Sr<sub>2</sub>LiIO<sub>6</sub> in I4/m / r²SCAN / magnetic moment 0.00 μB/atom
Cr2CuAs2 in P21/m / r2SCAN+rVV10 (remark: the magnetic order is undecided) / magnetic moment 0.15 μB/atom
OsPdS<sub>3</sub> in Pca2<sub>1</sub> / r2SCAN+rVV10 / magnetic moment 0.00 μB/atom
Ag<sub>3</sub>Ge<sub>2</sub> in Cmcm / r²SCAN / magnetic moment 0.00 μB/atom
V<sub>2</sub>FeMn<sub>3</sub>F<sub>12</sub> in P-1 / r2SCAN+U / magnetic moment 0.06 μB/atom
Sn<sub>2</sub>NiTe<sub>3</sub> in P3 / r2SCAN+rVV10 (remark: the magnetic order is undecided) / magnetic moment 0.03 μB/atom
ZnCo<sub>2</sub>B in P-6m2 / r²SCAN / magnetic moment 0.44 μB/atom
ZrRhTe<sub>4</sub> in P-3m1 / r2SCAN+rVV10 / magnetic moment 0.00 μB/atom
RuSr<sub>2</sub>IO<sub>6</sub> in P-1 / r²SCAN (remark: the magnetic order is undecided) / magnetic moment 0.10 μB/atom
GaCoYTe<sub>5</sub> in P3m1 / r2SCAN+rVV10 / magnetic moment 0.00 μB/atom
SrI2-type CaCl<sub>2</sub> / r²SCAN / magnetic moment 0.00 μB/atom
W<sub>4</sub>Ti<sub>3</sub>C<sub>5</sub> in R-3m / r²SCAN / magnetic moment 0.00 μB/atom
SrCO<sub>3</sub> in P6<sub>3</sub>/m / r²SCAN / magnetic moment 0.00 μB/atom
Al<sub>3</sub>C<sub>2</sub>N in R-3m / r²SCAN / magnetic moment 0.00 μB/atom
ScMgNi5 in P3m1 / r²SCAN (remark: the magnetic order is undecided) / magnetic moment 0.11 μB/atom
Pd<sub>2</sub>Mn<sub>2</sub>B in Cmmm / r²SCAN / magnetic moment 0.00 μB/atom